DFT results

* orthorhombic HgSeTeZn in #31: PET-OMAD-S (machine-learned potential) bulk modulus 48 GPa
* monoclinic CoFe in #12, -1.5% equibiaxial strain in (001): PET-OMat-S (machine-learned potential) energy relative to the unstrained cell 8.089 meV/atom, mean in-plane stress, positive in tension -8.412 GPa
* tetragonal PtRhV2 in #123: GGA-PBEsol lowest optical phonon at the zone centre (negative if imaginary) 98.17 cm⁻¹
* C15H30InN3O3S3 in P-1, at 1.5 GPa: mBEEF (remark: doubtful) mean electron mass 6.71 electron masses
* NbMn3Ga2C2 in P3m1, no spin: r²SCAN (remark: doubtful: it includes the strain energy of another functional's geometry) energy relative to the ferromagnetic start 521.3 meV per Mn atom
* tetragonal O6Sr2TiZr in #123, same cell size and shape as Ca2ZrTiO6: GW (G0W0@r2SCAN) computed band gap 3.73 eV
* trigonal Cd5SSe5Zn in #156: SevenNet-0 (machine-learned potential) shear modulus (Hill average) 12.95 GPa, Young's modulus (Hill average) 35.51 GPa, elastic constant C11 61.82 GPa, elastic constant C12 39.15 GPa, elastic constant C13 33.29 GPa, elastic constant C33 77.61 GPa
* orthorhombic Al6Mn5 in #71: MACE-MPA-0 (machine-learned potential) bulk modulus 103 GPa